At the HSE06+SOC level, negative charge carriers (e⁻) in LuAP (LuAlO3) [I4/mcm] shows a Seebeck coefficient S at T = 300 K and doping concentration 1e+18 cm⁻³ of -449 uV/K, a Seebeck coefficient S at T = 300 K and doping concentration 1e+19 cm⁻³ of -255 uV/K, a Seebeck coefficient S at T = 300 K and doping concentration 1e+20 cm⁻³ of -92 uV/K and a Seebeck coefficient S at T = 300 K and doping concentration 1e+21 cm⁻³ of -21 uV/K.
According to r²SCAN+SOC, electrons in CdZn2Te3 [Cc] has a Seebeck coefficient S at T = 300 K and doping concentration 1e+18 cm⁻³ of -210 uV/K and a Seebeck coefficient S at T = 300 K and doping concentration 1e+19 cm⁻³ of -70 uV/K.
According to HSE06+SOC, hole-type charge carriers in Y2GeTaN5 [Cmc21] has a Seebeck coefficient S at T = 300 K and doping concentration 1e+18 cm⁻³ of 468 uV/K, a Seebeck coefficient S at T = 300 K and doping concentration 1e+19 cm⁻³ of 274 uV/K, a Seebeck coefficient S at T = 300 K and doping concentration 1e+20 cm⁻³ of 112 uV/K and a Seebeck coefficient S at T = 300 K and doping concentration 1e+21 cm⁻³ of 46 uV/K.
According to r²SCAN+SOC, negative charge carriers (e⁻) in Cu2HgSnTe2S2 [C2] (remark: The undoped crystal's own electrons and holes change the coefficient by 10 μV/K or more up to 10¹⁸ per cm³ at 300 K, up to 10¹⁹ at 600 K and up to 10²⁰ at 900 K, and the second set's often at heavier doping and lower temperature too. Those values hang on the gap, and on giving electrons and holes the same relaxation time. r2SCAN usually makes a gap too narrow. HSE06 gives these bands a gap of 0.51 eV) has a Seebeck coefficient S at T = 300 K and doping concentration 1e+18 cm⁻³ of -110 uV/K, a Seebeck coefficient S at T = 300 K and doping concentration 1e+19 cm⁻³ of -109 uV/K and a Seebeck coefficient S at T = 300 K and doping concentration 1e+20 cm⁻³ of -54 uV/K.
According to r²SCAN+SOC, negative charge carriers (e⁻) in zirconium trisulfide (ZrS3) [Cmcm] has a Seebeck coefficient S at T = 300 K and doping concentration 1e+18 cm⁻³ of -506 uV/K, a Seebeck coefficient S at T = 300 K and doping concentration 1e+19 cm⁻³ of -311 uV/K, a Seebeck coefficient S at T = 300 K and doping concentration 1e+20 cm⁻³ of -135 uV/K and a Seebeck coefficient S at T = 300 K and doping concentration 1e+21 cm⁻³ of -37 uV/K.
At the r²SCAN+SOC level, negative charge carriers (e⁻) in Ba4Bi2O9 [P-1] shows a Seebeck coefficient S at T = 300 K and doping concentration 1e+18 cm⁻³ of -474 uV/K, a Seebeck coefficient S at T = 300 K and doping concentration 1e+19 cm⁻³ of -280 uV/K, a Seebeck coefficient S at T = 300 K and doping concentration 1e+20 cm⁻³ of -116 uV/K and a Seebeck coefficient S at T = 300 K and doping concentration 1e+21 cm⁻³ of -26 uV/K.
At the HSE06+SOC level, negative charge carriers (e⁻) in LuBiO4 [C2/c] shows a Seebeck coefficient S at T = 300 K and doping concentration 1e+18 cm⁻³ of -355 uV/K, a Seebeck coefficient S at T = 300 K and doping concentration 1e+19 cm⁻³ of -170 uV/K and a Seebeck coefficient S at T = 300 K and doping concentration 1e+20 cm⁻³ of -48 uV/K.
At the r²SCAN+SOC level, hole-type charge carriers in kyanite (Al2SiO5) shows a Seebeck coefficient S at T = 300 K and doping concentration 1e+18 cm⁻³ of 679 uV/K, a Seebeck coefficient S at T = 300 K and doping concentration 1e+19 cm⁻³ of 481 uV/K, a Seebeck coefficient S at T = 300 K and doping concentration 1e+20 cm⁻³ of 285 uV/K and a Seebeck coefficient S at T = 300 K and doping concentration 1e+21 cm⁻³ of 107 uV/K.
At the r²SCAN+SOC level, hole-type charge carriers in Ba3YB9O18 [P63/m] (remark: The holes are so heavy that they may hop rather than move in bands, which the calculation assumes) shows a Seebeck coefficient S at T = 300 K and doping concentration 1e+18 cm⁻³ of 715 uV/K, a Seebeck coefficient S at T = 300 K and doping concentration 1e+19 cm⁻³ of 516 uV/K, a Seebeck coefficient S at T = 300 K and doping concentration 1e+20 cm⁻³ of 318 uV/K and a Seebeck coefficient S at T = 300 K and doping concentration 1e+21 cm⁻³ of 122 uV/K.
At the r²SCAN+SOC level, negative charge carriers (e⁻) in Ba3Sb2P [P-62m] (remark: The undoped crystal's own electrons and holes change the coefficient by 10 μV/K or more up to 10¹⁸ per cm³ at 600 K and up to 10¹⁹ at 900 K, and the second set's often at heavier doping and lower temperature too. Those values hang on the gap, and on giving electrons and holes the same relaxation time. r2SCAN usually makes a gap too narrow. HSE06 gives these bands a gap of 0.62 eV) shows a Seebeck coefficient S at T = 300 K and doping concentration 1e+18 cm⁻³ of -446 uV/K, a Seebeck coefficient S at T = 300 K and doping concentration 1e+19 cm⁻³ of -257 uV/K, a Seebeck coefficient S at T = 300 K and doping concentration 1e+20 cm⁻³ of -118 uV/K and a Seebeck coefficient S at T = 300 K and doping concentration 1e+21 cm⁻³ of -23 uV/K.
At the HSE06+SOC level, hole-type charge carriers in Zn2PtO4 [P4322] shows a Seebeck coefficient S at T = 300 K and doping concentration 1e+18 cm⁻³ of 665 uV/K, a Seebeck coefficient S at T = 300 K and doping concentration 1e+19 cm⁻³ of 467 uV/K, a Seebeck coefficient S at T = 300 K and doping concentration 1e+20 cm⁻³ of 274 uV/K and a Seebeck coefficient S at T = 300 K and doping concentration 1e+21 cm⁻³ of 114 uV/K.
According to r²SCAN+SOC, electrons in BaCaAg2P2 [P-3m1] (remark: The undoped crystal's own electrons and holes change the coefficient by 10 μV/K or more up to 10¹⁸ per cm³ at 300 K, up to 10¹⁹ at 600 K and up to 10²⁰ at 900 K, and the second set's often at heavier doping and lower temperature too. Those values, of which some even have their sign reversed, hang on the gap, and on giving electrons and holes the same relaxation time. r2SCAN usually makes a gap too narrow. HSE06 gives these bands a gap of 0.56 eV) has a Seebeck coefficient S at T = 300 K and doping concentration 1e+18 cm⁻³ of -496 uV/K, a Seebeck coefficient S at T = 300 K and doping concentration 1e+19 cm⁻³ of -350 uV/K, a Seebeck coefficient S at T = 300 K and doping concentration 1e+20 cm⁻³ of -171 uV/K and a Seebeck coefficient S at T = 300 K and doping concentration 1e+21 cm⁻³ of -59 uV/K.
According to HSE06+SOC, holes in γ-GeSe [P63mc] has a Seebeck coefficient S at T = 300 K and doping concentration 1e+18 cm⁻³ of 205 uV/K, a Seebeck coefficient S at T = 300 K and doping concentration 1e+19 cm⁻³ of 245 uV/K and a Seebeck coefficient S at T = 300 K and doping concentration 1e+20 cm⁻³ of 74 uV/K.
According to r²SCAN+SOC, electrons in BaZrF6 [P21/c] (remark: The electrons are so heavy that they may hop rather than move in bands, which the calculation assumes) has a Seebeck coefficient S at T = 300 K and doping concentration 1e+18 cm⁻³ of -705 uV/K, a Seebeck coefficient S at T = 300 K and doping concentration 1e+19 cm⁻³ of -507 uV/K, a Seebeck coefficient S at T = 300 K and doping concentration 1e+20 cm⁻³ of -310 uV/K and a Seebeck coefficient S at T = 300 K and doping concentration 1e+21 cm⁻³ of -125 uV/K.
According to HSE06+SOC, holes in SiO2 [C2221] has a Seebeck coefficient S at T = 300 K and doping concentration 1e+18 cm⁻³ of 696 uV/K, a Seebeck coefficient S at T = 300 K and doping concentration 1e+19 cm⁻³ of 498 uV/K, a Seebeck coefficient S at T = 300 K and doping concentration 1e+20 cm⁻³ of 299 uV/K and a Seebeck coefficient S at T = 300 K and doping concentration 1e+21 cm⁻³ of 110 uV/K.
According to r²SCAN+SOC, hole-type charge carriers in triclinic Ca2P2O7·2H2O (remark: The holes are so heavy that they may hop rather than move in bands, which the calculation assumes) has a Seebeck coefficient S at T = 300 K and doping concentration 1e+18 cm⁻³ of 753 uV/K, a Seebeck coefficient S at T = 300 K and doping concentration 1e+19 cm⁻³ of 554 uV/K, a Seebeck coefficient S at T = 300 K and doping concentration 1e+20 cm⁻³ of 356 uV/K and a Seebeck coefficient S at T = 300 K and doping concentration 1e+21 cm⁻³ of 157 uV/K.
At the HSE06+SOC level, negative charge carriers (e⁻) in CsCu2Sc3Te6 [C2/m] shows a Seebeck coefficient S at T = 300 K and doping concentration 1e+18 cm⁻³ of -523 uV/K, a Seebeck coefficient S at T = 300 K and doping concentration 1e+19 cm⁻³ of -327 uV/K, a Seebeck coefficient S at T = 300 K and doping concentration 1e+20 cm⁻³ of -153 uV/K and a Seebeck coefficient S at T = 300 K and doping concentration 1e+21 cm⁻³ of -43 uV/K.
At the HSE06+SOC level, hole-type charge carriers in zinc tin phosphide (ZnSnP2) [P-4m2] shows a Seebeck coefficient S at T = 300 K and doping concentration 1e+18 cm⁻³ of 481 uV/K, a Seebeck coefficient S at T = 300 K and doping concentration 1e+19 cm⁻³ of 291 uV/K, a Seebeck coefficient S at T = 300 K and doping concentration 1e+20 cm⁻³ of 136 uV/K and a Seebeck coefficient S at T = 300 K and doping concentration 1e+21 cm⁻³ of 42 uV/K.
According to HSE06+SOC, negative charge carriers (e⁻) in cuprous oxide (Cu2O) [Imma] has a Seebeck coefficient S at T = 300 K and doping concentration 1e+18 cm⁻³ of -264 uV/K, a Seebeck coefficient S at T = 300 K and doping concentration 1e+19 cm⁻³ of -101 uV/K and a Seebeck coefficient S at T = 300 K and doping concentration 1e+20 cm⁻³ of -31 uV/K.
According to r²SCAN+SOC, negative charge carriers (e⁻) in CuP10 [P-1] (remark: The undoped crystal's own electrons and holes change the coefficient by 10 μV/K or more up to 10¹⁸ per cm³ at 900 K, and the second set's often at heavier doping and lower temperature too. Those values hang on the gap, and on giving electrons and holes the same relaxation time. r2SCAN usually makes a gap too narrow. HSE06 gives these bands a gap of 1.67 eV) has a Seebeck coefficient S at T = 300 K and doping concentration 1e+18 cm⁻³ of -547 uV/K, a Seebeck coefficient S at T = 300 K and doping concentration 1e+19 cm⁻³ of -350 uV/K, a Seebeck coefficient S at T = 300 K and doping concentration 1e+20 cm⁻³ of -163 uV/K and a Seebeck coefficient S at T = 300 K and doping concentration 1e+21 cm⁻³ of -35 uV/K.
At the HSE06+SOC level, hole-type charge carriers in Y2MgTe4 [C2/m] shows a Seebeck coefficient S at T = 300 K and doping concentration 1e+18 cm⁻³ of 403 uV/K, a Seebeck coefficient S at T = 300 K and doping concentration 1e+19 cm⁻³ of 222 uV/K, a Seebeck coefficient S at T = 300 K and doping concentration 1e+20 cm⁻³ of 105 uV/K and a Seebeck coefficient S at T = 300 K and doping concentration 1e+21 cm⁻³ of 30 uV/K.
According to r²SCAN+SOC, hole-type charge carriers in AgPS [Pnma] (remark: The undoped crystal's own electrons and holes change the coefficient by 10 μV/K or more up to 10¹⁹ per cm³ at 600 K and up to 10²⁰ at 900 K, and the second set's often at heavier doping and lower temperature too. Those values, of which some even have their sign reversed, hang on the gap, and on giving electrons and holes the same relaxation time. r2SCAN usually makes a gap too narrow. HSE06 gives these bands a gap of 0.89 eV) has a Seebeck coefficient S at T = 300 K and doping concentration 1e+18 cm⁻³ of 417 uV/K, a Seebeck coefficient S at T = 300 K and doping concentration 1e+19 cm⁻³ of 228 uV/K, a Seebeck coefficient S at T = 300 K and doping concentration 1e+20 cm⁻³ of 81 uV/K and a Seebeck coefficient S at T = 300 K and doping concentration 1e+21 cm⁻³ of 27 uV/K.
According to HSE06+SOC, hole-type charge carriers in SrCuSbTe3 [P21/m] has a Seebeck coefficient S at T = 300 K and doping concentration 1e+18 cm⁻³ of 601 uV/K, a Seebeck coefficient S at T = 300 K and doping concentration 1e+19 cm⁻³ of 403 uV/K, a Seebeck coefficient S at T = 300 K and doping concentration 1e+20 cm⁻³ of 202 uV/K and a Seebeck coefficient S at T = 300 K and doping concentration 1e+21 cm⁻³ of 16 uV/K.
At the r²SCAN+SOC level, negative charge carriers (e⁻) in LaAg5F8 [I-4m2] shows a Seebeck coefficient S at T = 300 K and doping concentration 1e+18 cm⁻³ of -420 uV/K, a Seebeck coefficient S at T = 300 K and doping concentration 1e+19 cm⁻³ of -227 uV/K and a Seebeck coefficient S at T = 300 K and doping concentration 1e+20 cm⁻³ of -76 uV/K.
At the HSE06+SOC level, hole-type charge carriers in Ba2SrTi3O9 [Cmm2] shows a Seebeck coefficient S at T = 300 K and doping concentration 1e+18 cm⁻³ of 631 uV/K, a Seebeck coefficient S at T = 300 K and doping concentration 1e+19 cm⁻³ of 433 uV/K, a Seebeck coefficient S at T = 300 K and doping concentration 1e+20 cm⁻³ of 241 uV/K and a Seebeck coefficient S at T = 300 K and doping concentration 1e+21 cm⁻³ of 73 uV/K.
According to r²SCAN+SOC, negative charge carriers (e⁻) in ZnPt3O6 [Cmmm] (remark: The undoped crystal's own electrons and holes change the coefficient by 10 μV/K or more up to 10²⁰ per cm³ at 600 K and up to 10²⁰ at 900 K, and the second set's often at heavier doping and lower temperature too. Those values, of which some even have their sign reversed, hang on the gap, and on giving electrons and holes the same relaxation time. r2SCAN usually makes a gap too narrow. HSE06 gives these bands a gap of 1.12 eV) has a Seebeck coefficient S at T = 300 K and doping concentration 1e+18 cm⁻³ of -702 uV/K, a Seebeck coefficient S at T = 300 K and doping concentration 1e+19 cm⁻³ of -508 uV/K, a Seebeck coefficient S at T = 300 K and doping concentration 1e+20 cm⁻³ of -319 uV/K and a Seebeck coefficient S at T = 300 K and doping concentration 1e+21 cm⁻³ of -149 uV/K.
According to HSE06+SOC, negative charge carriers (e⁻) in Cd5TeS4 [R3m] has a Seebeck coefficient S at T = 300 K and doping concentration 1e+18 cm⁻³ of -252 uV/K, a Seebeck coefficient S at T = 300 K and doping concentration 1e+19 cm⁻³ of -95 uV/K and a Seebeck coefficient S at T = 300 K and doping concentration 1e+20 cm⁻³ of -26 uV/K.
At the r²SCAN+SOC level, negative charge carriers (e⁻) in gallium vanadate (GaVO4) [C2/m] shows a Seebeck coefficient S at T = 300 K and doping concentration 1e+18 cm⁻³ of -788 uV/K, a Seebeck coefficient S at T = 300 K and doping concentration 1e+19 cm⁻³ of -590 uV/K, a Seebeck coefficient S at T = 300 K and doping concentration 1e+20 cm⁻³ of -392 uV/K and a Seebeck coefficient S at T = 300 K and doping concentration 1e+21 cm⁻³ of -197 uV/K.
According to r²SCAN+SOC, electrons in Ba2MgB6O12 [R-3] has a Seebeck coefficient S at T = 300 K and doping concentration 1e+18 cm⁻³ of -418 uV/K, a Seebeck coefficient S at T = 300 K and doping concentration 1e+19 cm⁻³ of -226 uV/K, a Seebeck coefficient S at T = 300 K and doping concentration 1e+20 cm⁻³ of -76 uV/K and a Seebeck coefficient S at T = 300 K and doping concentration 1e+21 cm⁻³ of -48 uV/K.
At the HSE06+SOC level, holes in cubic Y2O3 [Ia-3] shows a Seebeck coefficient S at T = 300 K and doping concentration 1e+18 cm⁻³ of 761 uV/K, a Seebeck coefficient S at T = 300 K and doping concentration 1e+19 cm⁻³ of 562 uV/K, a Seebeck coefficient S at T = 300 K and doping concentration 1e+20 cm⁻³ of 364 uV/K and a Seebeck coefficient S at T = 300 K and doping concentration 1e+21 cm⁻³ of 162 uV/K.
At the r²SCAN+SOC level, negative charge carriers (e⁻) in wolframite-type indium vanadate shows a Seebeck coefficient S at T = 300 K and doping concentration 1e+18 cm⁻³ of -657 uV/K, a Seebeck coefficient S at T = 300 K and doping concentration 1e+19 cm⁻³ of -459 uV/K, a Seebeck coefficient S at T = 300 K and doping concentration 1e+20 cm⁻³ of -263 uV/K and a Seebeck coefficient S at T = 300 K and doping concentration 1e+21 cm⁻³ of -95 uV/K.
At the HSE06+SOC level, holes in Ca2GeB2O7 [P-421m] (remark: The holes are so heavy that they may hop rather than move in bands, which the calculation assumes) shows a Seebeck coefficient S at T = 300 K and doping concentration 1e+18 cm⁻³ of 804 uV/K, a Seebeck coefficient S at T = 300 K and doping concentration 1e+19 cm⁻³ of 605 uV/K, a Seebeck coefficient S at T = 300 K and doping concentration 1e+20 cm⁻³ of 407 uV/K and a Seebeck coefficient S at T = 300 K and doping concentration 1e+21 cm⁻³ of 211 uV/K.